Computed values

[r2SCAN meta-GGA] In3Ga2AlSb6 in Pmm2: lattice parameter along the a axis = 4.489 Å, b lattice parameter = 4.489 Å, c lattice constant = 19.07 Å
[r2SCAN meta-GGA] L10 CoPt in P4/mmm, #123, In on the Pt site (InPt), 25% In: lattice parameter along the a axis = 2.702 Å, c lattice constant = 3.843 Å, mean distance between the dopant and its 12 nearest neighbours = 2.707 Å, relative change in volume per atom = 5.033 %
[MACE-MPA-0+D3(BJ) (machine-learned potential)] Zn2Cd2SSeTe2 in P-4: V/N = 27.4 Å^3/atom
[rVV10] UCuPO in P4/nmm, (100) surface, 3.7 Å film: E_surf = 1.30 J/m2
[r2SCAN meta-GGA] Mg2Ge (10-10) in P-62m, #189, 12.3 Å film: work function = 3.59 eV
[HSE06 hybrid DFT] BaAu2SiSe4 (0 0 1) in I222, #23, 4.1 Å film: avg. NN distance rNN = 2.515 Å, distance between the top and bottom atomic planes of the slab = 2.952 Å, minimum interatomic distance = 2.325 Å
[HISS] RbScS2 in R-3m, (11-20) surface, 7.6 Å film: computed direct band gap = 3.714 eV
[DFT (PBEsol)] pyrite-type SiN2 (1 1 0), 7.9 Å film: E_surf = 4.67 J/m2
[r2SCAN meta-GGA] ordered Sc0.5Ga0.5N (0 1 0) in Cm, #8, 5.1 Å film: electron affinity = 2.66 eV
[DFT (PBEsol)] Mn2CoIrNi5 in Cm: DOS near EF (about ±0.4 eV) = 1.447 states/eV per atom, degree of spin polarisation around EF = 3.27 %, maximum local spin moment = 2.713 μB, formation energy referenced to the C2/m phases of Mn2Co2Ni5 and Mn2Ir2Ni5 = 7.692 meV/atom
[DFT (PBEsol)] LiVPO5 in Pnma, #62, Zn on the Li site (Zn_Li), 1 in 4: total spin moment per cell = 5 μB, maximum local spin moment = 1.232 μB
[r2SCAN meta-GGA] Sr2FeNbO6 in Fm-3m, #225, Ge on the Fe site (GeFe), 1 in 4: lattice parameter along the a axis = 7.931 Å, mean distance between the dopant and its 6 nearest neighbours = 1.919 Å, relative change in volume per atom = -0.885 %
[HISS] LiSbS2 in R-3, #148, neutral vacancy on the S sublattice (VS) (5-fold site), 48-atom cell: computed maximum gap around the Fermi energy = 1.422 eV, computed energy separation between the highest filled and lowest empty states = 1.422 eV
[r²SCAN+D3(BJ)] In2Ga4Te3Se3 in Cm, #8, ultrathin sheet, 1 layer: directionally averaged hole effective mass (harmonic mean) = 0.536 m_e
[DFT (PBEsol)] CaPd4P2 in P42/mnm, #136: min. optical phonon freq. at Γ (imag. as negative) = 68.03 cm⁻¹
[DD-RSH-CAM] MgBe2Se3 in Cc: computed maximum gap around the Fermi energy = 4.172 eV, computed energy separation between the highest filled and lowest empty states = 4.172 eV